DFT results

NaCu2P2 (space group I4/mmm) was studied in r2SCAN, where its mass density equals 4.73 g/cm3, its energy above the lowest-energy combination of other phases equals -52 meV per atom, its energy of cohesion equals 3.50 eV per atom and its density of states at the Fermi level equals 0.21 per eV per atom.
NbRh2B2 (space group Cc) was studied in r2SCAN, where its mass density equals 9.41 g/cm3, its energy above the lowest-energy combination of other phases equals -8 meV per atom, its energy of cohesion equals 6.55 eV per atom and its density of states at the Fermi level equals 0.36 per eV per atom.
LiSr2Zn2Ga (space group P-6m2) was studied in r2SCAN, where its mass density equals 4.07 g/cm3, its energy above the lowest-energy combination of other phases equals 74 meV per atom, its energy of cohesion equals 2.06 eV per atom and its density of states at the Fermi level equals 0.77 per eV per atom.
As measured, Na2SnF6 (tetragonal) has a density of 3.64 g/cm³. Within r²SCAN+rVV10, Na2SnF6 (space group I4/m) is found to have a mass density of 2.96 g/cm3, an energy above the lowest-energy combination of other phases of 53 meV per atom and an energy of cohesion of 4.14 eV per atom.
Within r²SCAN+rVV10, RbF2 (space group C2/m) is found to have a mass density of 3.82 g/cm3, an energy above the lowest-energy combination of other phases of 60 meV per atom and an energy of cohesion of 2.89 eV per atom.
Within r²SCAN+rVV10, K2MnSbCl (space group P4/nmm) is found to have a mass density of 3.19 g/cm3, an energy above the lowest-energy combination of other phases of 18 meV per atom and an energy of cohesion of 3.11 eV per atom.
Within r²SCAN+rVV10, Ag2VO4 (space group I-42m) is found to have a mass density of 5.52 g/cm3, an energy above the lowest-energy combination of other phases of 81 meV per atom, an energy of cohesion of 4.56 eV per atom and a density of states at the Fermi level of 0.34 per eV per atom.
Within r²SCAN+rVV10, CsBaBi (space group P4/nmm) is found to have a mass density of 4.93 g/cm3, an energy above the lowest-energy combination of other phases of 46 meV per atom and an energy of cohesion of 2.74 eV per atom.
Tl3Bi (space group R-3m) was studied in r2SCAN, where its mass density equals 11.04 g/cm3, its energy of cohesion equals 2.12 eV per atom and its density of states at the Fermi level equals 0.469 per eV per atom.
Within r²SCAN+rVV10, Hg2InSe3Br (space group P1) is found to have a mass density of 6.73 g/cm3 and an energy of cohesion of 2.43 eV per atom.
Within r2SCAN, LaMgCuSb2 (space group P3m1) is found to have a mass density of 5.78 g/cm3, an energy above the lowest-energy combination of other phases of 65 meV per atom and an energy of cohesion of 3.68 eV per atom.
As measured, ZrNI (Pmmn) has a density of 5.31 g/cm³ (FeOCl type, X-ray density, X-ray powder diffraction). α-ZrNI (space group Pmmn) was studied in r²SCAN+D4, where its mass density equals 5.22 g/cm3 and its energy above the lowest-energy combination of other phases equals -131 meV per atom.
Ba2SrBr6 (space group I4/mmm) was studied in r²SCAN+rVV10, where its mass density equals 4.31 g/cm3, its energy above the lowest-energy combination of other phases equals 32 meV per atom and its energy of cohesion equals 4.18 eV per atom.
beta-LiRhO2 was studied in r2SCAN, where its mass density equals 6.18 g/cm3, its energy above the lowest-energy combination of other phases equals 8 meV per atom and its energy of cohesion equals 4.59 eV per atom.
Experiment gives CrF3 (R-3c) a density of 3.8 g/cm³ (rhombohedral) and a cohesive energy of 4.35 eV per atom (heats of formation). Within r²SCAN+rVV10, CrF3 (space group R-3c) is found to have a mass density of 4.01 g/cm3 and an energy of cohesion of 4.73 eV per atom.
Within rev-vdW-DF2, ZnNH (space group Pca2_1) is found to have a mass density of 4.06 g/cm3.